Computed values

CuMgInTe3 (Cm) by phonons at Γ and the response to a field (r2SCAN+rVV10) => zero-frequency dielectric constant ε(0) given to AMSET 10.7, effective polar optical phonon energy ħω_po 23 meV
AgMgAuSiTe4 (I-4) by r2SCAN+rVV10 => formation energy -0.26 eV per atom
Mn2FeN3 (I4/mmm) by r2SCAN => cell volume per atom 9.2 A^3/atom
HfGeTe (P4/nmm) by r2SCAN+rVV10 => density 9.17 g/cc, signed distance to the hull of all other phases (positive above) -33 meV per atom, cohesive energy per atom 5.20 eV per atom, N(E_F) 0.19 per eV per atom [observed: density 9.88 g/cm³ (tetragonal, X-ray density)]
WRu3 (P-6m2) by r2SCAN, from the optical spectrum => plasma frequency of the Drude term 6.99 eV
Cs2AlTi2BO8 (I-42d) by r2SCAN => K_0 110 GPa
Tl2BaSnTe4 (Pnma) by r2SCAN+rVV10 => total magnetic moment per atom 0.00 Bohr magnetons per atom
Mg3AlHfTi3N8 (R-3m) by r2SCAN => density 5.64 g/cc, signed distance to the hull of all other phases (positive above) 69 meV per atom, cohesive energy per atom 5.80 eV per atom, N(E_F) 0.16 per eV per atom
Sb2Te2S (R-3m) by r2SCAN => high-frequency dielectric constant ε_∞ (r2SCAN) 23.48
Ni2(PO4)F (Cc) by r2SCAN => K_0 137 GPa
NaGa2As2 (R-3m) by r2SCAN => total magnetic moment per atom 0.00 Bohr magnetons per atom
FeSe2 (Pa-3), (100) surface, no spin by LDA => ionization energy 5.03 eV